{"formula": "Ti3Re6Al", "sg": "Amm2", "xc": "PBEsol", "magnetization M [μ_B/atom]": 0.00}
{"formula": "Bi2FeGaO6", "sg": "R3", "xc": "r²SCANh", "magnetization M [μ_B/atom]": 0.00}
{"formula": "PbAs2Te4", "sg": "P21/m", "xc": "r²SCAN+rVV10", "magnetization M [μ_B/atom]": 0.00}
{"formula": "full-Heusler Fe2VAl", "xc": "r²SCAN", "magnetization M [μ_B/atom]": 0.00}